formula; space group; system; functional; remark; result; measured
CaNiPt₃S₅O₃; #8; -; BLYP; "not the ground state; doubtful: the gap is so narrow that the bands may be crossed or inverted"; calculated E_gap 0.07 eV; -
TiNi₄S₄; #121; -; r²SCAN; -; "density of states within about 0.2 eV of the Fermi energy 0.804 states/eV per atom; modulus of rigidity (Hill average) 38.10 GPa; E_Hill 103.0 GPa; second-order elastic constant C11 160.2 GPa; second-order elastic constant C12 88.75 GPa; second-order elastic constant C13 96.26 GPa"; -
InGaAl5N7; R3m; -; HSE06; -; elastic-constant Debye temperature T_D 736.6 K; -
Co₂Pd₂Ni₃; #8; -; r²SCAN; -; "density of states within about 0.2 eV of the Fermi energy 0.864 states/eV per atom; electron spin polarization in an energy window around E_F -69.49 %; largest local magnetic moment (spin contribution) 2.138 μ_B"; -
LaZnGa; #44; -; r²SCAN; -; density of states within about 0.2 eV of the Fermi energy 0.479 states/eV per atom; -
CrCo₅; #65; -; PBEsol; doubtful; E_f 0.04 eV/atom; -
Eu₆FeCoC₈; #2; -; r²SCAN; -; total magnetic moment per atom 2.70 Bohr magnetons per atom; -
chalcopyrite CuAlSe2; I-42d; +1% uniaxial strain along [001], other dimensions held; HSE06; -; "calculated E_g (direct) 2.260 eV; m_h* (harmonic average over directions) 0.482 m₀; ΔE vs. the undeformed cell 0.469 meV atom⁻¹; applied uniaxial stress (σ > 0 for tension) 0.928 GPa"; unstrained CuAlSe2 (chalcopyrite, I-42d): band gap = 2.67 eV
CoAl6Ge2; P-6; -1.5% uniaxial strain along [11-20]; r²SCAN; -; "density of states within about 0.2 eV of the Fermi energy 0.284 states/eV per atom; ΔE vs. the undeformed cell 0.971 meV atom⁻¹; applied uniaxial stress (σ > 0 for tension) -1.348 GPa"; -
barium zirconium sulfide (BaZrS₃); #140; -; HSE06; -; "theoretical density 4.351 g cm⁻³; mean nearest-neighbour (NN) spacing 2.663 Å; lattice parameter a 6.972 Å; lattice parameter c 10.20 Å; mean bond length between the S site and its 2 nearest neighbours 2.533 Å"; -
CdZnPbSe4; I-4; -; PBE0; -; calculated E_g (direct) 1.694 eV; -
C22H18B2; P21/c; -; rVV10; -; m_h* (harmonic average over directions) 2.986 m₀; -